DFT results

AlSiTe (R-3m) was studied in r2SCAN+rVV10 (remark: doubtful: two programs disagree under rev-vdW-DF2), where its me* equals 0.67 m_e.
Within r2SCAN, AuKCsP (P2_1/m) (at 1 GPa) (remark: without LO-TO splitting) is found to have an ω_max(Γ) of 316 cm-1.
Within MACE-MPA-0+D3(BJ) (machine-learned potential), ordered CaC2N2Se1.5S0.5 (P1) is found to have a modulus of rigidity (Hill average) of 12.83 GPa, a Young's modulus (Voigt–Reuss–Hill average) of 33.49 GPa, a largest normal-mode wavenumber at the simulation cell's Brillouin-zone center of 2050 cm-1, a Poisson's ratio (Voigt–Reuss–Hill average) of 0.305, a longitudinal sound velocity vl (polycrystalline) of 4.005 km s⁻¹ and a speed of sound (shear waves, polycrystal) of 2.122 km s⁻¹.
ZnLu2La (P4mm) was studied in AM05, where its E_f equals -0.1 eV per atom.
Within LDA, Y2SH4 (R-3m) is found to have a theoretical energy band gap of 0.7 eV.
ZnPbSSe (P3m1) was studied in r2SCAN, where its mean atomic volume equals 26 Å3/atom.
AlZr4Sc (Cmmm) was studied in HSE06 (remark: without LO-TO splitting), where its ω_max(Γ) equals 235 cm-1.
Within PBEsol, BaLa2Cu (P4mm) is found to have a C13 of 14.95 GPa, a C33 of 41.58 GPa, a C44 of 15.26 GPa, a directionally averaged bare plasma frequency of 3.570 eV, a Drude ħω_p (ab-plane component) of 3.572 eV and an intraband plasma frequency ωp (E ∥ c) of 3.565 eV.